Computed values

Calculations on a Ga atom (bonded to 4 O at 1.80 to 1.88 Å) in low-density a-InGaZnO4 (ρ = 5.24 g/cm³) (quenched sample no. 8, free of defects) with DFT (r2SCAN) (remark: such values missed their lab check; a learned potential made the glass; the sign means little, as η is near 1) yield a C_Q(⁷¹Ga) of 16.7 MHz and a η (EFG) of 0.95.

With r2SCAN with semicore states, we obtain for a Ga atom (bonded to 4 O at 1.84 to 1.93 Å) in amorphous indium gallium zinc oxide with an atomic ratio of In:Ga:Zn = 1:3:6 (quenched sample no. 3, free of defects) (remark: such values missed their lab check; a learned potential made the glass) a C_Q(⁷¹Ga) of 19.8 MHz.

With DFT (r2SCAN), we obtain for a Ga atom (bonded to 4 O; 3.41 Å from the defect) at interstitial H (charge -1; as a hydroxyl; nearest metals In at 2.7 Å, In at 2.8 Å, In at 2.8 Å, Ga at 2.9 Å and Zn at 3.3 Å) in amorphous indium gallium zinc oxide with an atomic ratio of In:Ga:Zn = 3:1:2 (remark: such values missed their lab check; a learned potential made the glass; it may ionize in a larger cell; metals trap two of the electrons, and in HSE06 such forms are almost never as stable as charge +1) a C_Q(⁷¹Ga) of -12.3 MHz and a η (EFG) of 0.57.

With DFT (r2SCAN), we obtain for a Ga atom (neighbours O at 1.77, 1.86, 1.87 and 1.88 Å; nearest metal In at 2.76 Å; 2.41 Å from the defect) at an O vacancy (charge +2; the missing O was bonded to 2 In and 1 Ga; nearest metals In at 2.3 Å, Ga at 2.4 Å, In at 2.4 Å, In at 2.7 Å and Ga at 3.5 Å) in amorphous indium gallium zinc oxide with an atomic ratio of In:Ga:Zn = 2:1:1 (remark: such values missed their lab check; a learned potential made the glass; includes a lasting rearrangement of the glass) a C_Q(⁷¹Ga) of -17.5 MHz and a η (EFG) of 0.35.